Simulation summary

PbNaSb (space group P6₃mc) was studied in DFT-PBEsol, where its formation enthalpy equals -0.2 eV/atom.